When Cu substituting for Cd in CdZnSeTe (R3m) (1 in 7) is calculated with PBEsol, the ΔE_sub is 1.31 eV. When a (110) slab of Ni-Fe compound NiFe (#123) (3.4 Å film) is calculated with PBE, the work function is 4.29 eV. When BaNi2As2 (C2/m) is calculated with PBEsol, the DOS near E_F (about ±0.2 eV) is 0.696 states/eV per atom. When the fcc NiH(110) surface (21.1 Å film) is calculated with PBE, the separation of the film's two opposite outermost atomic planes is 19.61 Å and the shortest interatomic contact is 1.724 Å.